r2SCAN-L run on SnGe₉ [I4̄m2], neutral vacancy on the germanium sublattice (V_Ge) (site 5 of 5), 30-atom cell finished: DOS within ~0.4 eV of EF = 0.198 states/eV per atom
PBEsol run on In₃Bi₃Te₂Se₄ [P1] finished: mean nearest-neighbour (NN) distance of selenium for a coordination number of 6 = 3.107 Å
HSE06 run on In₄Al₂P₅As [Pmm2], gallium incorporated on the aluminum sublattice (Ga_Al) (site 1 of 2), 1 in 4 (remark: doubtful: it includes the strain energy of another functional's geometry) finished: substitution energy E_sub = 0.48 eV
SCAN+rVV10 run on WSnS₄ [C2/m], ultrathin sheet, 2 layers finished: DOS within ~0.2 eV of EF = 0.266 states/eV per atom
HSE06 run on (100)-oriented CaCu₂GeS₄ surface [I4̄2m], 5.8 Å film finished: EA = 3.43 eV
HSE06 run on Hf2ZrRhAu2Al3 [Amm2], neutral Hf-on-Al antisite (site 2 of 2), 36-atom cell finished: DOS within ~0.4 eV of EF = 0.358 states/eV per atom
r2SCAN run on Ti₂As [I4/mmm] finished: calculated energy gap = 0.00 eV
rVV10 run on Ga₉TeSe₅S₃ [P3], far pair (remark: doubtful: the reference from which the result counts may be unsound) finished: pairwise interaction energy ΔE_int (positive = repulsive) = -0.017 eV